First-principles data

amorphous InGaZnO4 generated with a cooling rate of 270 K/ps, O atom (of a hydroxyl; neighbours Ga at 1.88 Å (which has 4 O), In at 2.24 Å (6 O), Zn at 2.25 Å (5 O); H at 1.001 Å; 1.0 Å from the defect) at interstitial H (charge +1; as a hydroxyl; nearest metals Ga at 2.3 Å, Ga at 2.7 Å, Zn at 2.7 Å, In at 2.8 Å and Zn at 3.0 Å), 1 eV broadening, energy scale calibrated to ZnO's measured peak
functional: LAK with a full core hole on r2SCAN geometries
remark: such values missed their lab check; a learned potential made the glass
O K-edge onset energy (σ = 0.25 Mb): 533.81 eV
center of gravity of the O K-edge absorption from 528 to 548 eV: 539.58 eV
O K-edge XAS peak position (1st of 3 peaks): 535.9 eV
hν at the 2nd of 3 O K-edge absorption maxima: 538.4 eV
oxygen K-edge NEXAFS peak position (3rd peak out of 3): 541.5 eV